Calculated properties

## wurtzite-type AlN with strontium substituted on 12.5% and zirconium on 12.5% of the cation sites, stress-free, one quasi-random Al36Sr6Zr6N48 cell
DFT-PBEsol results
clamped static relative permittivity perpendicular to the c axis: 11.03
static dielectric constant parallel to c at constant strain, ε∥^S: 13.04

## wurtzite GaN with Mg on 12.5% of the cation sites and compensating vacancies on 4.17% of the N sites, stress-free, one quasi-random Ga42Mg6N46 cell
DFT (r2SCAN) results
remark: not checked against measurements
clamped static relative permittivity perpendicular to the c axis: 9.93
static dielectric constant parallel to c at constant strain, ε∥^S: 11.08